Task: estimate the LAK on r²SCAN geometries result for an O atom (bonded to 2 Ga and 1 Zn; 2.56 Å from the defect) at interstitial H (charge -1; as H on metal; nearest metals Ga at 1.5 Å, Ga at 2.8 Å, Zn at 3.0 Å, Ga at 3.1 Å and Zn at 3.7 Å) in reduced-density amorphous InGaZnO4 (ρ = 5.24 g cm⁻³) (remark: such values missed their lab check; a learned potential made the glass; usually not the lowest form at this charge).
Answer: NQCC C_Q for ¹⁷O 4.70 MHz